Simulation summary

Hf5CN4 (R-3m), dilute Ag solute / r2SCAN / Hf-site substitutional solution enthalpy of Ag 2.12 eV / solution energy of Ag on the Hf site at saturation 2.12 eV / relaxation volume of Ag on the Hf site 3.4 Å³
O4S3Y4 (Amm2) / r2SCAN / volumetric mass density 4.61 g/cm^3 / formation energy with respect to competing phases 27 meV/atom / cohesive energy (E_coh) 6.51 eV/atom
CoNbO4 (I41md) / HSE06 / theoretical E_g 3.31 eV
Cu2TiAl (Fm-3m) / RPA on RPBE's orbitals, for r2SCAN's lowest face / E_surf (RPA) 2.08 J/m2
Tm3Ga5O12 (Ia-3d) / HSE06+D3 / volumetric mass density 7.87 g/cm^3 / formation energy with respect to competing phases -33 meV/atom
CN3Zr4(01-18) surface (R-3m) / the study of adsorption in BEEF-vdW (on RPBE's structures) / BEEF-vdW ensemble standard deviation of the CO adsorption energy 0.20 eV
CdCu2GeS3Te(010) surface (Cm) / RPBE / H adsorption energy (RPBE) 0.48 eV
InAlO3 (P63/mmc) / r2SCAN / maximum eigenvalue of the hole effective-mass tensor 3.06 mₑ / energy separation between the highest and second-highest valence bands at the VBM k-point 0.53 eV / minimum VB1–VB2 splitting over states near the VBM 0.12 eV / energy separation between the VBM and the opposite-spin valence band edge 0.00 eV
Mo3Ni2Se4 (P-1) / r2SCAN / incompressibility 53 GPa
Ca2P3Zn2 (C2/m) / a fit to the RPA's screening (on r2SCAN's bands) / reciprocal screening length 1.26 Å⁻¹
stannite CdCu2Se4Sn(001) surface (I-42m) / RPBE (remark: relaxed again to a volume 9% larger than its try's) / H adsorption energy (RPBE) 0.89 eV
F8In2Zn3 (R-3m) / HSE06 / theoretical smallest direct band-gap energy E_g,dir 3.95 eV